First-principles data

crystal	space group	functional	remark	result
Sm4(HO2)(SeO4)4(OH)3·4H2O	P1	r2SCAN+rVV10	4f moments left out	net spin moment 0.00 Bohr magnetons per atom
MgZrSb	P4/nmm	r2SCAN+rVV10	-	ρ_calc 5.70 g/cm3; decomposition energy (negative if stable) -31 meV/atom; cohesive energy per atom 4.17 eV per atom; DOS at the Fermi level 0.23 per eV per atom
Be2GaVN4 (102)	I-42m	DFT-r2SCAN	-	E_vac − E_VBM 4.84 eV
Lu3Al5O12	Ia-3d	DFT-r2SCAN	-	ΔEf -3.56 eV per atom